{"formula": "non-crystalline Al2O3 with F, in reconstructed form", "case": "one impact of a neutral 25 eV Ar atom, incident along the normal, aimed at a point 0.1 Å from the middle of the widest gap between the top atoms, on a line that passes 0.39 Å from Al 1.4 Å below the top and 1.55 Å from O 0.9 Å below the top, slab at 0 K", "xc": "r2SCAN molecular dynamics", "remark": "one trajectory, not a mean; a learned potential made the glass", "energy of the most energetic F recoil in the target [eV]": 0.28}
{"formula": "a-Si3N4 with F and NH after structural rearrangement", "case": "one impact of a neutral 25 eV Ne atom, incident along the normal, aimed at a point 0.1 Å from the highest Si atom, on a line that passes 0.69 Å from F 0.6 Å above the top and 0.10 Å from Si 0.8 Å below the top, slab at 0 K", "xc": "r2SCAN molecular dynamics", "remark": "one trajectory, not a mean; a learned potential made the glass", "energy of the most energetic F recoil in the target [eV]": 13.29, "energy of the most energetic H recoil in the target [eV]": 0.26}